Simulation summary

HSE06 hybrid DFT gives tetragonal intermetallic SrAg₂Pb₂ (space group No. 129) a formation energy of -0.25 eV per atom. r2SCAN meta-GGA gives rhombohedral scandium indium telluride ScInTe₂ (space group No. 166) a density of states within about 0.2 eV of the Fermi level of 0.212 states/eV per atom, a mean Fermi velocity of 2.434 10⁵ m/s, a shear modulus (Hill average) of 22.87 GPa, a Young's modulus (Hill average) of 56.09 GPa, an elastic constant C11 of 66.14 GPa and an elastic constant C12 of 17.65 GPa. rev-vdW-DF2 gives MnFe (space group P-6m2) (P-6m2 order with 56% unlike pairs) a density of states within about 0.2 eV of the Fermi level of 1.265 states/eV per atom. HSE06+D3 predicts that monoclinic C₃H₉ClSi (space group No. 11) ((100) in-plane biaxial strain of +3%) has an electron effective mass of 0.55 electron masses. GGA-PBEsol predicts that hexagonal intermetallic CaLaScCu₆ (space group No. 191) has a volume of 17.7 Å³ per atom. r2SCAN+rVV10 gives triclinic C₂₆H₁₀N₄O₄ (space group No. 2) a calculated smallest direct gap of 0.537 eV. GGA-PBEsol gives monoclinic hafnium chromium titanium nitride HfCr₂TiN₂ (space group No. 6) a lattice constant a of 4.647 Å, a lattice constant b of 2.922 Å, a lattice constant c of 4.963 Å, a density of 8.834 g/cm³, a mean distance to the nearest neighbour of 2.000 Å and a β of the conventional cell of 91.95 °. DFT-LDA gives tetragonal K₂Na₂PoSe (space group No. 129) (remark: without LO-TO splitting) a highest zone-center phonon of 218 cm⁻¹. rev-vdW-DF2 gives Zr2TiS6 (space group P-31c) an electron effective mass of 0.60 electron masses. HSE06 hybrid DFT gives monoclinic yttrium scandium aluminum nitride YSc₂Al₂N₅ (space group No. 12) a calculated smallest direct gap of 2.267 eV. r2SCAN meta-GGA gives Zr4Te5S (space group C2/m) (-3% biaxial strain in the (010) plane) a lattice constant a of 17.02 Å, a lattice constant b of 3.975 Å, a lattice constant c of 7.771 Å, a density of 6.694 g/cm³, a mean distance to the nearest neighbour of 2.708 Å and a shortest distance from S to its first shell of neighbours of 2.491 Å. r2SCAN meta-GGA gives YSc3O6 (space group R-3) a calculated smallest direct gap of 4.705 eV. r2SCAN meta-GGA gives tetragonal intermetallic Y₄Hf₃ (space group No. 139) ((001) in-plane biaxial strain of +2%) a lattice constant a of 3.350 Å, a lattice constant c of 35.07 Å, a density of 7.519 g/cm³, a mean distance to the nearest neighbour of 3.273 Å, a shortest distance from Hf to its first shell of neighbours of 3.105 Å and a longest distance from Hf to its first shell of neighbours of 3.413 Å. HSE06 hybrid DFT gives rhombohedral lanthanum aluminum sulfide LaAlS₃ (space group No. 167) ([1-100] axis strained uniaxially by +3%) a mean transverse strain of -0.876 %. r2SCAN meta-GGA predicts that cubic Cd₄STe₃ (space group No. 215) has an electron effective mass of 0.10 electron masses. LAK gives tetragonal Hg₂SnS₂Te (space group No. 139) a density of states within about 0.2 eV of the Fermi level of 0.238 states/eV per atom. r2SCAN meta-GGA gives La8As4Sb3P (space group I4/mmm) (+3% uniaxial strain along [001]) an energy relative to the unstrained cell of 10.88 meV/atom and a uniaxial stress, positive in tension of 3.495 GPa. GGA-PBEsol gives trigonal intermetallic Co₇Ni₂Cu (space group No. 156) a volume of 10.4 Å³ per atom. r2SCAN meta-GGA predicts that rhombohedral lithium vanadium oxide Li₇VO₆ (space group No. 146) has a volume of 8.5 Å³ per atom. GGA-PBEsol gives orthorhombic gallium vanadium oxide GaVO₄ (space group No. 65) a hole mass (harmonic mean over directions) of 1.787 m_e, a shear modulus (Hill average) of 91.82 GPa, a Young's modulus (Hill average) of 239.1 GPa, a Poisson's ratio (Hill average) of 0.302 and a longitudinal speed of sound in a polycrystal of 7.887 km/s. optB88-vdW predicts that trigonal potassium thallium zinc phosphide KTlZn₂P₂ (space group No. 164) has a hole mass (harmonic mean over directions) of 0.181 m_e. TPSS gives KAu2P (space group I-42d) (-0.75% biaxial strain in the (001) plane) a hole mass (harmonic mean over directions) of 0.208 m_e. r2SCAN meta-GGA predicts that trigonal SrNiTeO₆ (space group No. 149) has a calculated smallest direct gap of 1.630 eV. HSE06 hybrid DFT gives tetragonal silver cobalt tin sulfide Ag₂CoSnS₄ (space group No. 82) ((001) in-plane biaxial strain of -1%) a magnetic moment of 0.00 μB per atom. WC predicts that Ga2SeTe2 (space group Imm2) has an electron effective mass of 0.12 electron masses. GGA-PBEsol predicts that monoclinic sodium silver bismuth sulfide Na₂AgBiS₄ (space group No. 3) has a calculated band gap of 0.00 eV. vdW-DF-cx predicts that monoclinic Zn₂Sn₂As₃P (space group No. 5) has a volume of 25.3 Å³ per atom. AM05 predicts that rhombohedral intermetallic Cu₆Pb (space group No. 166) (remark: doubtful: it includes the strain energy of another functional's geometry) has a formation energy of 0.16 eV per atom. r2SCAN meta-GGA gives In3Ga2P2As3 (space group Cm) a hole mass (harmonic mean over directions) of 0.113 m_e. r2SCAN meta-GGA predicts that tetragonal uranium gold antimonide UAuSb₂ (space group No. 129) (remark: not the ground state) has a volume of 24.4 Å³ per atom. HSE12s gives LiAgAl2Sn2Se8 (space group Imm2) (+1.5% uniaxial strain along [001], other dimensions held) an onset of strong absorption (10 per μm) of 2.766 eV, a reflectance at 589 nm of 24.13 %, a refractive index at 589 nm of 2.872, an extinction coefficient at 589 nm of 0.388, a refractive index at 193 nm of 2.221 and an extinction coefficient at 193 nm of 2.359. rev-vdW-DF2 predicts that trigonal ReMo₂Se₄Te₂ (space group No. 156) has a density of 7.659 g/cm³, a mean distance to the nearest neighbour of 2.600 Å, a lattice constant a of 3.413 Å, a lattice constant c of 20.40 Å and a mean distance from the Re site to its 6 nearest neighbours of 2.526 Å.